Task: estimate the r2SCAN result for Zr2ScFe2Cu (space group I4mm) (remark: doubtful: the average over energy may be far from the value at the Fermi level itself, and can even change the other way).
Answer: density of states within about 0.4 eV of the Fermi energy 0.600 states/eV per atom

Q: What does PBEsol give for cubic Ba2 La1 O6 Rh1(110) (space group Fm-3m) (12.0 Å film)?
A: The work function φ is 3.96 eV.